Calculated properties

* LiMnAu2 (Fm-3m): SevenNet-l3i5 (machine-learned potential) mean atomic volume 16.1 Å³ per atom
* Sr3Al2O6 (I4/mmm), -1.2% biaxial strain in the (100) plane: PBEsol+D3(BJ) effective mass of electrons 0.56 m₀
* rhombohedral Co₂Al₅ (R-3m), AFM, alternating (11-20) planes: DFT-r2SCAN density of electronic states g(E) within roughly 0.4 eV on either side of the Fermi level 0.430 states/eV per atom, highest spin moment of any atom 0.906 μB
* rhombohedral MgMnIr₂ (R-3m): DFT-PBEsol density of electronic states g(E) within roughly 0.4 eV on either side of the Fermi level 0.598 states/eV per atom, highest spin moment of any atom 3.153 μB
* tetragonal Cs₂US₄ (I4/mmm): DFT-HSE06 calculated direct gap Eg,dir 1.515 eV, harmonic mean of the directional hole effective masses 0.482 m₀, Voigt–Reuss–Hill shear modulus 12.44 GPa, VRH-averaged elastic modulus E 32.06 GPa, elastic stiffness coefficient c11 85.34 GPa, elastic stiffness coefficient c12 10.89 GPa
* orthorhombic CrV₂CN₂ (Fmmm), biaxially strained by -1% in the (001) plane: DFT-PBEsol mean atomic volume 8.4 Å³ per atom
* tetragonal B₄P₃As (I-42m), -2% axial strain in the [001] direction: DFT-PBEsol lowest zone-centre optic mode frequency (negative when imaginary) 251.1 cm^-1
* tetragonal Ta₂MnAu₉ (P4/mmm): DFT-r2SCAN (remark: doubtful; without LO-TO splitting) highest phonon wavenumber at q = 0 (without LO–TO splitting) 148 cm^-1
* BeP2 (P21/c), +1% biaxial strain in the (010) plane: TASK calculated direct gap Eg,dir 1.567 eV
* tetragonal SrPtGa₂Si (I4mm): DFT-r2SCAN mean atomic volume 19.8 Å³ per atom
* rhombohedral Mg₃Sc₂O₆ (R3m): DFT-HSE06 E_form -3.12 eV/atom
* Au2SnSb (P4/mmm), +0.8% uniaxial strain along [110]: DFT-r2SCAN mean atomic volume 23.2 Å³ per atom